[r²SCAN] a-GaZnO (Ga:Zn = 2:1), Zn atom (bonded to 5 O; 2.88 Å from the defect) at an O vacancy holding one H (charge -1; as H on metal; the missing O was bonded to 2 Ga and 1 Zn; nearest metals Ga at 1.3 Å, Ga at 2.0 Å, Zn at 2.1 Å, Ga at 3.1 Å and Ga at 3.3 Å) (remark: such values missed their lab check; a learned potential made the glass; metals trap two of the electrons, and in HSE06 such forms are almost never as stable as charge +1): quadrupole coupling C_Q of ⁶⁷Zn = -15.2 MHz, field-gradient asymmetry η = 0.74
[HSE06 on r²SCAN geometries] amorphous InGaZnO₄ quenched at 270 K/ps, Zn atom (bonded to 4 O; 3.46 Å from the defect) at an O vacancy (charge 0; the missing O was bonded to 1 In and 2 Zn; nearest metals Zn at 1.4 Å, In at 1.7 Å, Zn at 1.8 Å, In at 3.2 Å and Zn at 3.5 Å) (remark: such values missed their lab check; a learned potential made the glass; the structure isn't a minimum in HSE06; the sign means little, as η is near 1): quadrupole coupling C_Q of ⁶⁷Zn = -17.5 MHz
[LAK on r²SCAN geometries] a-In–Ga–Zn–O with cation ratio In:Ga:Zn = 1:3:2, Zn atom (bonded to 3 O and 1 H; to 3 O without the defect; 1.69 Å from the defect) at interstitial H (charge -1; as H on metal; nearest metals Zn at 1.7 Å, Zn at 1.7 Å, Zn at 2.4 Å, Zn at 3.1 Å and In at 3.1 Å) (remark: such values missed their lab check; a learned potential made the glass; usually not the lowest form at this charge; the sign means little, as η is near 1): quadrupole coupling C_Q of ⁶⁷Zn = -15.3 MHz
[HSE06 on r²SCAN geometries] a-GaZnO (Ga:Zn = 1:1), Zn atom (bonded to 4 O; 3.61 Å from the defect) at interstitial H (charge -1; as a hydroxyl; nearest metals Zn at 2.3 Å, Ga at 2.3 Å, Ga at 2.5 Å, Ga at 3.2 Å and Zn at 3.3 Å) (remark: such values missed their lab check; a learned potential made the glass; it may ionize in a larger cell; metals trap two of the electrons, and in HSE06 such forms are almost never as stable as charge +1; includes a lasting rearrangement of the glass; the sign means little, as η is near 1): quadrupole coupling C_Q of ⁶⁷Zn = -41.2 MHz
[r²SCAN with semicore states] a-InZnO (In:Zn = 1:3), Zn atom (bonded to 4 O at 1.97 to 2.10 Å), defect-free, quenched sample 3 (remark: such values missed their lab check; a learned potential made the glass): quadrupole coupling C_Q of ⁶⁷Zn = 16.4 MHz
[r²SCAN] a-In–Ga–Zn–O with cation ratio In:Ga:Zn = 1:1:2, Zn atom (bonded to 4 O; to 5 O without the defect; 3.38 Å from the defect) at interstitial H (charge -1; as H on metal; nearest metals Zn at 1.7 Å, In at 1.9 Å, Ga at 2.9 Å, Zn at 3.4 Å and Zn at 3.5 Å) (remark: such values missed their lab check; a learned potential made the glass; usually not the lowest form at this charge): quadrupole coupling C_Q of ⁶⁷Zn = -21.9 MHz, field-gradient asymmetry η = 0.26
[LAK on r²SCAN geometries] a-GaZnO (Ga:Zn = 1:5), Zn atom (bonded to 4 O; 3.95 Å from the defect) at interstitial H (charge -1; as a hydroxyl; nearest metals Zn at 2.2 Å, Ga at 2.3 Å, Zn at 2.5 Å, Zn at 2.6 Å and Zn at 2.7 Å) (remark: such values missed their lab check; a learned potential made the glass; metals trap two of the electrons, and in HSE06 such forms are almost never as stable as charge +1; includes a lasting rearrangement of the glass): quadrupole coupling C_Q of ⁶⁷Zn = -17.0 MHz
[HSE06 on r²SCAN geometries] amorphous In-Ga-Zn oxide (In:Ga:Zn = 1:3:6), Zn atom (bonded to 4 O; 3.61 Å from the defect) at an O vacancy (charge 0; the missing O was bonded to 1 Ga and 3 Zn; nearest metals Zn at 1.5 Å, Zn at 1.6 Å, Zn at 1.9 Å, Ga at 2.6 Å and Zn at 3.1 Å) (remark: such values missed their lab check; a learned potential made the glass; includes a lasting rearrangement of the glass): quadrupole coupling C_Q of ⁶⁷Zn = 29.2 MHz